Calculated properties

* bixbyite In2O3 (Ia-3), Co on In's site, charge +1, spin 1/2, on the In site with 6 O at a mean 2.18 Å, about S6 symmetry, nucleus: Co with 6 O at 1.94 Å, part of the defect and with the most spin: DD-PBE0 on HSE06 geometries (remark: transition-metal guests' couplings missed their lab check; the orbital term is left out, and may be large) isotropic hyperfine coupling constant of ⁵⁹Co -88.1 MHz, ⁵⁹Co dipolar hyperfine term A$_{dip}$ (A$_{∥}$ = A$_{iso}$ + 2A_dip) 127 MHz
* a 4-atom Sb cluster on bare monoclinic HfO2(-111), lowest form found, unreacted with the surface: rev-vdW-DF2 (remark: the same calculation in r2SCAN+rVV10 missed its lab check) cluster binding energy per atom vs. separated adatoms on the surface (positive = bound) 1.38 eV, binding energy of one atom to the rest of the adsorbed cluster, relative to an isolated adatom (positive if bound) 1.77 eV, average binding energy per atom of the supported cluster, free-atom reference (positive = bound) 2.63 eV, fragmentation energy, N → 2 + 2 atoms, both fragments adsorbed 1.52 eV
* Cl_O defect in a-In-Ga-Zn-O with a cation ratio of In:Ga:Zn = 3:2:1, O position, pre-defect bond distances (Å): 1.88 (Ga), 1.98 (Zn), 2.36 (In), 2.58 (In): HISS (remark: a learned potential made the glass; not checked against measurements; one site in one model; includes a lasting rearrangement of the glass) transition level ε(+/-) measured down from the CBM -0.61 eV
* (0001)-oriented crystalline SiO$_{2}$ (α-quartz) with 9.7 geminal surface hydroxyls per nm², Ta atom (bonded to 5 Cl, and to O of the surface) of intact adsorbed TaCl5, areal coverage of 0.70 per square nanometer: r2SCAN+rVV10 shortest Ta–Cl bond length 2.26 Å, Ta-Cl bond length (max) 2.38 Å, Ta–O bond length to the surface 2.28 Å, vertical distance above the highest heavy atom of the adsorbate-free surface 2.5 Å
* boron-doped zinc blende AlN, 16.7 at.% on the cation sublattice, fully relaxed, single Al$_{40}$B$_{8}$N$_{48}$ SQS: DFT (LDA) (remark: not checked against measurements) total energy relative to the wurtzite structure 20.8 meV per formula unit
* rock-salt titanium carbide (Fm$\bar{3}$m, #225), Cl incorporated on the C sublattice: DFT (r2SCAN) (remark: not checked against measurements) Ω$_{rel}$ 10.3 Å^3, slope of the defect formation energy versus biaxial strain in the (001) plane (tensile positive) -256 meV/%, slope of defect formation energy vs. axial tensile strain, uniaxial stress in the [100] direction -103 meV/%
* amorphous In-Ga-Zn oxide (In:Ga:Zn = 1:3:2), O atom (bonded to 2 Ga and 2 Zn; 3.98 Å from the defect) at an O vacancy holding two H (charge +2; as one H on metal and a hydroxyl; the missing O was bonded to 1 In, 1 Ga and 2 Zn; nearest metals Ga at 1.7 Å, Zn at 2.1 Å, Zn at 2.3 Å, In at 2.8 Å and Ga at 3.5 Å): LAK on r2SCAN geometries (remark: such values missed their lab check; a learned potential made the glass) ¹⁷O quadrupolar coupling constant C_Q 1.29 MHz
* reaction Ru(cymene)* → Ru(cyclo[C(C(CH3)2)CHCHC(CH3)CHCH])* + H* on Ru(0001), cymene: p-cymene: optB88-vdW//rev-vdW-DF2 (remark: this method puts whole depositions too far uphill) energy change of the surface reaction, each species adsorbed on its own -0.18 eV
* Si-O bond-breaking step in wet etching of low-k SiCOH (modeled by the Si(CH$_{3}$)(OH)$_{2}$-OH cluster) by aqueous HF$_{2}$⁻, plus 3 explicit H2O, etchant conc. 1 M, proceeding associatively: r2SCAN-D4/SMD//B3LYP-D4 (remark: this method missed its lab check) Gibbs free energy barrier at 25 °C (largest rise from the reactants or any preceding minimum) 56.3 kJ mol⁻¹, log10 k (Eyring, per bond, k in s⁻¹, 25 °C, 1 M etchant) 2.9
* interstitial Rh in amorphous Ta$_{50}$Si$_{20}$N$_{30}$, optimized from starting points in the largest free-volume pockets, avg. over sites: DFT (r2SCAN) (remark: this method missed its lab check; a learned potential made the glass; the glass settled further at some sites; single hops understate the barrier to diffusion) E$_{m}$ of the easiest single hop 1.33 eV, solution energy at the easiest hop's saddle against bulk Rh 0.56 eV
* copper dialuminide (I4/mcm, #140), B interstitial migration, slowest diffusion direction, parallel to the (001) plane: r2SCAN+rVV10 + harmonic transition-state theory on rescaled r2SCAN geometries and vibrations (remark: not checked against measurements) common logarithm of the diffusion constant in m² s⁻¹ at 100 °C -30.3, common logarithm of the diffusion constant in m² s⁻¹ at 400 °C -19.6, common logarithm of the diffusion constant in m² s⁻¹ at 800 °C -14.7, apparent activation energy of the diffusion coefficient at 400 °C 1.77 eV, log₁₀[D₀/(m² s⁻¹)] at 400 °C -6.4
* amorphous InGaZnO$_{4}$ with a low mass density of 4.75 g cm⁻³, Ga atom (bonded to 4 O; 2.59 Å from the defect) at interstitial H (charge -1; as a hydroxyl; nearest metals Zn at 2.4 Å, Zn at 2.4 Å, Zn at 2.5 Å, Zn at 2.5 Å and Ga at 2.6 Å): DFT (r2SCAN) (remark: such values missed their lab check; a learned potential made the glass; it may ionize in a larger cell; metals trap two of the electrons, and in HSE06 such forms are almost never as stable as charge +1; the sign means little, as η is near 1) ⁷¹Ga C_Q -10.0 MHz, electric-field-gradient (EFG) asymmetry η 0.94